DFT results

Calculations on Hf1 O6 Pu1 Sr2 [C2/m, monoclinic] with HSE06 yield a theoretical bandgap energy of 3.5 eV. Calculations on SmAg(C2O4)(SO4)·2H2O [P21/c, monoclinic] with HSE06 (remark: 4f levels left out) yield a theoretical bandgap energy of 4.3 eV. With GW (G0W0@r2SCAN), we obtain for As2 Mg1 Sr2 [Cmc21, orthorhombic] a theoretical bandgap energy of 2.3 eV. Calculations on F7 O5 V4 [P1, triclinic] with HSE06 yield a theoretical bandgap energy of 2.5 eV.